{"formula": "Gd2BiO2", "sg": "I4/mmm", "xc": "r2SCAN", "modulus of rigidity [GPa]": 35, "tensile modulus [GPa]": 91}
{"formula": "Fe3Co", "sg": "P4/mmm", "xc": "r2SCAN", "modulus of rigidity [GPa]": 106, "tensile modulus [GPa]": 270}
{"formula": "rhombohedral NiF3 (nickel trifluoride)", "sg": "R-3, #148", "xc": "r2SCAN+U", "modulus of rigidity [GPa]": 45, "tensile modulus [GPa]": 107}
{"formula": "orthorhombic Sr4Mn3O10", "sg": "Cmce, #64", "xc": "r2SCAN+U", "modulus of rigidity [GPa]": 61, "tensile modulus [GPa]": 156}